Calculated properties

r2SCAN with half a core hole run on amorphous 1:1:2 indium-gallium-zinc oxide, O atom (neighbours Zn at 1.89 Å (which has 4 O), Zn at 1.96 Å (4 O), In at 2.14 Å (5 O); 2.31 Å from the defect) at an O vacancy (charge +2; the missing O was bonded to 2 In and 2 Zn; nearest metals Zn at 2.3 Å, In at 2.3 Å, In at 2.3 Å, Zn at 2.8 Å and Zn at 3.2 Å), 1 eV smearing, energy calibration from the experimental ZnO peak position (remark: such values missed their lab check; a learned potential made the glass) finished: O K-edge XAS peak position (5th of 6 peaks) = 544.0 eV, O K-edge XAS peak position (6th of 6 peaks) = 547.3 eV